Simulation summary

## tetragonal LiCa2Ga2N2F (I4/mmm)
r2SCAN results
bulk modulus B0: 77 GPa

## Zr2MoC3 (Immm)
r2SCAN results
cell volume per atom: 12.0 Å3/atom

## cubic LaRuSn3 (Pm-3n)
r2SCAN results
bulk modulus B0: 95 GPa

## hexagonal WMo3Se8 (P63/mmc), temperature: 300
Boltzmann equation in r²SCAN+rVV10 results
remark: relaxed again to a volume 10% larger than its try's
directionally averaged lattice thermal conductivity κL at 300 K from the r2SCAN phonon BTE: 27.32 W/m-K
mean relative phonon linewidth at 300 K (dispersion-corrected r2SCAN): 0.3 %
coherence fraction κC/(κP + κC) at 300 K from r2SCAN BTE calculations: 0.55 %

## WC-type VN
r2SCAN results
mean linear thermal expansion coefficient at 300 K within the full quasi-harmonic approximation (r2SCAN): 4.9 ppm/K
fraction of the positive contribution to thermal expansion canceled by modes with negative Grüneisen parameters at 300 K (r2SCAN): 0.00 %
measured: VN (Fm-3m): linear thermal expansion coefficient = 8.1 10⁻⁶/K (293 to 1373 K, porosity 4.5%)

## orthorhombic HfGe (Pnma)
r2SCAN results
E_f: -0.69 eV per atom

## trigonal Mn6Sb2S9 (P-31m)
r²SCAN+rVV10, with HSE06's ε∞ results
highest zone-centre phonon wavenumber with the longitudinal-optical (LO) correction: 307 cm-1
maximum principal refractive index n_max: 3.14

## hexagonal BaHg5(10-10) surface (P6/mmm)
PBEsol results
surface formation energy: 0.47 J/m^2

## rhombohedral Tl2BiInSe4(0001) surface (R-3m)
r2SCAN results
surface formation energy: 0.21 J/m^2

## orthorhombic Fe2Ga2As2O9 (Pbam)
r²SCAN+U results
calculated bandgap: 2.69 eV

## Y2BiTe4 (Imma), (010) surface
r²SCAN+rVV10 results
surface formation energy: 0.43 J/m^2

## orthorhombic BaCu2O4 (Pnma), temperature: 300
r²SCAN+U results
κL along c at 300 K (r2SCAN+U, phonon BTE): 2.96 W/m-K

## rock-salt ScO
r²SCAN, from the optical spectrum results
free-carrier plasma frequency ωp: 7.74 eV

## hexagonal Ti5Pt3 (P63/mcm)
PBEsol, from the Fermi surface results
mean plasma frequency: 2.53 eV

## rhombohedral Sc3ZrTiN5 (R3m)
r²SCAN, for the best-conducting or the mean polarisation results
ħω_p of the lowest plasmon (most conductive polarisation or polarisation average): 1.98 eV

## BeAlCrSe4 (Imma)
r2SCAN results
cell volume per atom: 19.4 Å3/atom